CTe2 (Pa-3) was studied in r2SCAN+D3(BJ), where its lowest zone-centre optic mode frequency (negative when imaginary) equals 17.87 cm^-1.
ZrO2 (P42/nmc) was studied in r2SCAN+D3(BJ), where its lowest zone-centre optic mode frequency (negative when imaginary) equals 114.2 cm^-1, its average ε_∞ equals 5.086, its n_∞ (orientational average) equals 2.255 and its n_e − n_o equals -0.124. Experimentally, it has an electronic permittivity of 4.9 (tetragonal, average over directions). Experimentally, ZrO2 (phase not stated) has a size of the birefringence of 0.07. Experimentally, ZrO2 (tetragonal, P42/nmc) has a refractive index of 2.05 (film, visible region, approximate).
Within HSE06, Ca2RuIrGaSi (Pmm2) (+4.5% shear strain between [010] and [100]) is found to have a lowest zone-centre optic mode frequency (negative when imaginary) of 128.6 cm^-1.
Within PET-MAD-S 1.6 (machine-learned potential), LaMgAg2In2 (P-3m1) is found to have a lowest zone-centre optic mode frequency (negative when imaginary) of 50.58 cm^-1.
BaPbCdO2Cl2 (Cm) (in the SrPbCdO2Cl2 lattice) was studied in PBEsol, where its lowest zone-centre optic mode frequency (negative when imaginary) equals 59.45 cm^-1, its average ε_∞ equals 4.525 and its n_∞ (orientational average) equals 2.127.
Within r2SCAN, scheelite CaWO4 is found to have a lowest zone-centre optic mode frequency (negative when imaginary) of 84.63 cm^-1, an average ε_∞ of 3.605, a n_∞ (orientational average) of 1.899 and a n_e − n_o of 0.012. Measurements on it find an electronic permittivity of 3.75 (scheelite, along c), a refractive index of 1.9263 (tetragonal, at 589 nm, 302 K) and a size of the birefringence of 0.017 (scheelite, single crystal, natural gem mineral).
Within PBEsol, ZnSbAs (P3m1) is found to have a lowest zone-centre optic mode frequency (negative when imaginary) of 66.62 cm^-1.
Cd4SnTe5 (R-3m) (in the Pb4SnTe5 lattice) was studied in MACE-MPA-0 (machine-learned potential), where its lowest zone-centre optic mode frequency (negative when imaginary) equals -59.49 cm^-1.